Calculated properties

According to r²SCAN+rVV10, Fm-3m Ir(100) on P4/nmm BaZrN2(001) has a shortest nearest-neighbor distance across the interface of 1.89 Å and an interfacial dipole of 4.24 eV.
According to r²SCAN+rVV10, Fd-3m NdMg2(100) on Pa-3 ZnSe2(100) has a shortest nearest-neighbor distance across the interface of 2.58 Å and an interfacial dipole of -1.76 eV.
At the r²SCAN+rVV10 level, beryllium(0001) [P63/mmc]/zinc cyanamide (110) [I-42d], fit 2 shows a shortest nearest-neighbor distance across the interface of 1.70 Å and an interfacial dipole of -0.0419 eV.
According to r²SCAN+rVV10, hafnium tritelluride (10-1) [P21/m]/silicon carbide (110) [F-43m], fit 2 has a shortest nearest-neighbor distance across the interface of 2.20 Å and an interfacial dipole of -0.355 eV.
At the r²SCAN+rVV10 level, molybdenum(100) [Im-3m]/zirconia(001) [P42/nmc], fit 2 shows a shortest nearest-neighbor distance across the interface of 2.03 Å and an interfacial dipole of -0.560 eV.
At the r²SCAN+rVV10 level, sodium phosphide (10-10) [P63/mmc]/silicon(111) [Fd-3m] shows a shortest nearest-neighbor distance across the interface of 2.27 Å.
At the r²SCAN+rVV10 level, tantalum diarsenide (20-1) [C2/m]/tantalum pentoxide (110) [C2/c] shows a shortest nearest-neighbor distance across the interface of 1.93 Å and an interfacial dipole of 0.565 eV.
According to r²SCAN+rVV10, silver(100) [Fm-3m]/calcium metaantimonate (10-12) [P-31m] has a shortest nearest-neighbor distance across the interface of 2.21 Å and an interfacial dipole of -1.03 eV.
At the r²SCAN+rVV10 level, PtCoO2(01-12) [R-3m]/bismuth oxyselenide (101) [I4/mmm] shows a shortest nearest-neighbor distance across the interface of 1.93 Å and an interfacial dipole of 0.854 eV.
At the r²SCAN+rVV10 level, Pm-3m TiRe(110) on R3c LiTaO3(11-20) shows a shortest nearest-neighbor distance across the interface of 1.97 Å and an interfacial dipole of 0.658 eV.
At the r²SCAN+rVV10 level, R-3 MgTiO3(0001) on Fd-3m Si(111) shows a shortest nearest-neighbor distance across the interface of 1.74 Å.
According to r²SCAN+rVV10, vanadium(100) [Im-3m]/cesium lead fluoride (100) [Pm-3m] has a shortest nearest-neighbor distance across the interface of 1.92 Å and an interfacial dipole of 0.399 eV.
According to r²SCAN+rVV10, tantalum nitride (100) [Fm-3m]/indium oxide (100) [Ia-3] has a shortest nearest-neighbor distance across the interface of 1.77 Å.
According to r²SCAN+rVV10, PtCoO2(01-12) [R-3m]/AlInP2(100) [P-4m2] [zincblende (110)] has a shortest nearest-neighbor distance across the interface of 1.82 Å and an interfacial dipole of 0.352 eV.
At the r²SCAN+rVV10 level, silver(100) [Fm-3m]/Rb2CaH4(001) [I4/mmm] shows a shortest nearest-neighbor distance across the interface of 2.03 Å and an interfacial dipole of 2.96 eV.
According to r²SCAN+rVV10, Pm-3m HfIr3(111) on P-31m BaSb2O6(11-20) has a shortest nearest-neighbor distance across the interface of 1.99 Å and an interfacial dipole of 0.229 eV.
At the r²SCAN+rVV10 level, dimolybdenum boride (001) [I4/mcm]/gallium phosphide (110) [F-43m], fit 2 shows a shortest nearest-neighbor distance across the interface of 2.36 Å and an interfacial dipole of 0.120 eV.
At the r²SCAN+rVV10 level, tellurium(10-10) [P3121]/indium phosphide (100) [F-43m] shows a shortest nearest-neighbor distance across the interface of 2.49 Å and an interfacial dipole of -0.630 eV.
At the r²SCAN+rVV10 level, aluminum(100) [Fm-3m]/CdZnTe2(100) [P-4m2] [zincblende (110)], fit 3 shows a shortest nearest-neighbor distance across the interface of 2.67 Å and an interfacial dipole of -0.261 eV.
According to r²SCAN+rVV10, dihafnium silicide (211) [I4/mcm]/thallium bismuth telluride (10-14) [R-3m] has a shortest nearest-neighbor distance across the interface of 2.75 Å and an interfacial dipole of -0.129 eV.
According to r²SCAN+rVV10, P-3m1 ZrTe2(0001) on Fm-3m BaSe(100) has a shortest nearest-neighbor distance across the interface of 3.71 Å and an interfacial dipole of 0.637 eV.
At the r²SCAN+rVV10 level, Fm-3m Pt(100) on Pa-3 MgTe2(100) shows a shortest nearest-neighbor distance across the interface of 2.52 Å and an interfacial dipole of 0.635 eV.
According to r²SCAN+rVV10, hafnium oxide (011) [Pbca]/germanium dioxide (10-10) [P3121] has a shortest nearest-neighbor distance across the interface of 1.75 Å and an interfacial dipole of -2.88 eV.
According to r²SCAN+rVV10, titanium monoxide (201) [C2/m]/cadmium sulfide (110) [F-43m] has a shortest nearest-neighbor distance across the interface of 2.31 Å and an interfacial dipole of -1.81 eV.